Computed values

Compound & Space group & Case & Functional & Remark & Result & lab value \\
\hline
tetragonal SrN$_{2}$ & I4/mmm & - & r²SCAN & - & magnetic moment 0.00 Bohr magnetons per atom & - \\
PbThTe3 & Pnma & interstitial H & r2SCAN+rVV10, against HSE06's band edges & - & donor level below the CBM 1.39 eV; acceptor level of interstitial hydrogen above the valence-band maximum 0.35 eV; ionization energy of the deepest defect level, measured from the nearer band edge 0.35 eV & - \\
1T-Li$_{2}$NiO$_{2}$ & - & - & r²SCAN & - & mean specific surface energy of the Wulff polyhedron 0.74 J m⁻²; largest {hkl} Wulff area fraction 57 %; equilibrium crystal shape (ECS) flatness 1.89; elongation ratio of the Wulff shape 1; ECS sphericity 0.80; formation energy of a 5 nm nanoparticle -1.595 eV atom⁻¹ & - \\
hexagonal IrSi & P6$_{3}$/mmc & - & PBE & - & magnetic moment 0.00 Bohr magnetons per atom & - \\
4H polytype of SiC containing 10^17.8 Al dopant atoms/cm³ after 1500 °C growth in a 10^−1 bar hydrogen ambient with anion share 0.1 followed by annealing at 1200 °C & - & - & VASP (PBEsol with hybrid band edges) & hydrogen from H2 or its compound with the anion, whichever gives it the lower chemical potential & log₁₀(p/cm⁻³) 15.75; acceptor ionisation energy 0.354 eV; solute supersaturation Δμ -0.665 eV & - \\
H/Ge$_{4}$/H at a sheet electron density of 5×10¹² cm⁻² & - & - & our DFT code (LDA, rigid bands) & - & electric-field-induced band gap shift -25 meV; gate bias 0.778 V; capacitive equivalent oxide thickness (CET) 2.27 nm & - \\
rhombohedral Ti$_{2}$WB$_{6}$ & R$\bar{3}$m & - & r²SCAN & - & magnetic moment 0.00 Bohr magnetons per atom & - \\
orthorhombic Pb$_{2}$MgWO$_{6}$ & - & - & r²SCAN & - & crystallographic density D$_{x}$ 9.14 g/cc; formation energy ΔE$_{cp}$ relative to the most competing phases -4 meV per atom; atomisation energy per atom 5.34 eV atom⁻¹ & Pb2MgWO6 (C2221): density 9190 kg/m³ \\
rhombohedral ScAl(BO$_{3}$)$_{2}$ & R$\bar{3}$ & - & G0W0 from r2SCAN & - & minimum direct band gap E$_{g}$ (G0W0 on r2SCAN) 8.28 eV; r2SCAN-based G0W0 direct–fundamental gap difference 0.32 eV & - \\
CuGaI2 & P-3m1 & - & HSE06+D3 & - & magnetic moment 0.00 Bohr magnetons per atom & - \\
tetragonal Cu$_{2}$IBr & P4/nmm & - & HSE06+D3 & - & heat of formation -0.30 eV atom⁻¹ & - \\
tetragonal Pd$_{6}$Tl$_{2}$B & P4/mmm & NSP calculation & r²SCAN & - & crystallographic density D$_{x}$ 12.36 g/cc; atomisation energy per atom 4.14 eV atom⁻¹; total DOS at the Fermi energy 0.368 per eV per atom & - \\
rhombohedral GeI$_{2}$ & R$\bar{3}$ & - & r2SCAN+D4 & - & heat of formation -0.27 eV atom⁻¹ & GeI2 (P-3m1): formation enthalpy -88.002 kJ/mol (298 K) \\
hexagonal ThAuSi(10$\bar{1}$1) slab & P$\bar{6}$m2 & - & r2SCAN+rVV10 & - & surface energy per unit area 1.48 J m⁻² & - \\
Li2Hf5(CN2)2N6 & P-3m1 & - & r²SCAN & - & volume 11.6 Å³/atom & - \\
+2%-strained Rh/Ru(0001) surface at 10 Pa and 135 °C & - & - & RPBE & - & lowest exchange energy E$_{ex}$ with the second layer 0.46 eV; activation energy of the reaction between O and H atoms 1.18 eV; ΔE‡(OH + H) 0.86 eV & - \\
rhombohedral MoB$_{2}$P$_{4}$ & R3m & - & r²SCAN & - & crystallographic density D$_{x}$ 4.21 g/cc; formation energy ΔE$_{cp}$ relative to the most competing phases 41 meV per atom; atomisation energy per atom 4.98 eV atom⁻¹ & - \\
monoclinic K$_{2}$Cu$_{10}$S$_{7}$ & C2 & - & r²SCAN & - & volume 17.4 Å³/atom & - \\
tetragonal GdSbO$_{2}$Br$_{2}$ & P4mm & - & r2SCAN+rVV10 & - & crystallographic density D$_{x}$ 6.65 g/cc; formation energy ΔE$_{cp}$ relative to the most competing phases 24 meV per atom; atomisation energy per atom 4.79 eV atom⁻¹ & - \\
cubic Hf$_{3}$PbB & Pm$\bar{3}$m & compare: mixture & BEEF-vdW & - & energy of formation ΔE$_{f}$ at the BEEF-vdW level -0.206 eV atom⁻¹; BEEF-vdW ensemble spread in E$_{form}$ 0.120 eV atom⁻¹; ensemble spread of the energy of decomposition into competing phases 30 meV per atom; share of ensemble functionals that energetically favor it over the mixture of competing phases 0.0 % & - \\
cubic TiBe & Pm$\bar{3}$m & - & r²SCAN & - & computed band gap E$_{g}$ 0.00 eV & - \\
triclinic Cs$_{3}$Mg(PH$_{2}$)$_{2}$(PO$_{4}$) & P$\bar{1}$ & - & an optimally tuned hybrid (PBE-based) & - & tuned amount of Fock exchange in the short range 45.9 %; Wannier function spread (tuning orbital) 3.08 Å² & - \\
RbMgInF6 & F-43m & - & r²SCAN & - & volume 15.2 Å³/atom & - \\
crystal of InSe grown at anion share 0.6 and a temperature of 650 °C, with cadmium doping of 10^18 per cm³ & - & - & our DFT code (r2SCAN) & - & log₁₀(p/cm⁻³) 17.77; acceptor ionisation energy 0.0587 eV; log10 of the compensating charge density in cm⁻³ 16.39; solute supersaturation Δμ -0.0738 eV & - \\